Calculated properties

| compound | case | functional | remark | base-10 logarithm of the forward reaction rate constant in s⁻¹ at 200 °C | base-10 logarithm of the forward reaction rate constant in s⁻¹ at 300 °C | base-10 logarithm of the forward reaction rate constant in s⁻¹ at 400 °C | log10 of the backward rate constant in site⁻¹ s⁻¹ at 300 °C and unit coverages |
|---|---|---|---|---|---|---|---|
| the reaction MoN(CO)2* → MoN(CO)* + CO* on Mo(110) | - | harmonic transition-state theory on optB88-vdW//rev-vdW-DF2 | the same calculation in rev-vdW-DF2 missed its lab check on barriers | 9.5 | 10.1 | 10.5 | 11.3 |
| Ru(tmm)(CO)* dissociation to Ru(CO)* + tmm* on the (10-11) facet of ruthenium | tmm: trimethylenemethane | harmonic transition-state theory on r2SCAN+rVV10//rev-vdW-DF2 | the same calculation in rev-vdW-DF2 missed its lab check on barriers; no saddle was found on the path | 6.5 | 7.8 | 8.7 | 6.4 |